DFT results

Calculations on an In atom (bonded to 4 O; to 5 O without the defect; 2.74 Å from the defect) at an O vacancy (charge 0; the missing O was bonded to 2 In, 1 Ga and 1 Zn; nearest metals Ga at 1.4 Å, In at 2.0 Å, Zn at 2.5 Å, In at 2.7 Å and Zn at 3.2 Å) in amorphous InGaZnO₄ with r2SCAN meta-GGA (remark: such values missed their lab check, which had only other elements; a learned potential made the glass) yield a C_Q (e²qQ/h) of ¹¹⁵In of -129 MHz and a quadrupolar asymmetry parameter ηQ of 0.76.